[r²SCAN] rhombohedral NbNi intermetallic [#166] (remark: the magnetic order is undecided): largest atomic moment = 0.56 μB, magnetisation = 0.11 T, size of the spin polarisation at Fermi level = 5 %, lead of parallel spins over the best other order = 0.0 meV per magnetic atom
[the study of a defect (r²SCAN+rVV10, against HSE06's band edges)] triclinic silver phosphide AgP15 [#2], B replacing P: defect's formation energy in mid-gap, under the growth that favours it = 2.16 eV
[r²SCAN] CdAl4As4S [R3m]: density = 3.94 g/cm³, energy above competing phases = -11 meV/atom, cohesive energy = 3.66 eV/atom
[r²SCAN] cubic MnFe3Co4 intermetallic [#229], (110) slab: surface energy = 2.74 J/m²